r2SCAN run on interfacial Zr in the Cu(111)/Al2O3(0001) coincidence interface (alpha polymorph of Al2O3, Al-terminated), one solute atom per 0.72 nm², matched at 13:4 surface cells, rotated by 13.9°, Al2O3 strained by -4.2% and -4.2% (remark: not checked against measurements; an idealized interface, with no sites tried inside the Al2O3; the cell's two interfaces act on each other across the thin layer; the fracture surfaces are metastable) finished: free-surface segregation energy in copper, solute on the Cu fracture surface, referenced to a bulk substitutional site (negative if bound) = -1.11 eV
r2SCAN run on Pd at the Cu(111)/Ti(0001) coincidence interface, one solute atom per 0.66 nm², matched at 4:3 surface cells, rotated by 30°, Ti strained by -0.6% and -0.6% (remark: not checked against measurements; an idealized interface, with no sites tried inside the Ti; the conductor would break within itself first) finished: energy change on moving the solute from a substitutional site in bulk copper to the titanium fracture surface (negative if bound) = -0.40 eV
r2SCAN run on Ti at the Cu(111)/W(110) coincidence interface, one solute atom per 1.11 nm², matched at 10:8 surface cells, rotated by 5.3°, W strained by -0.3% and -2.3% (remark: not checked against measurements; an idealized interface, with no sites tried inside the W; the conductor would break within itself first) finished: free-surface segregation energy in copper, solute on the Cu fracture surface, referenced to a bulk substitutional site (negative if bound) = -0.11 eV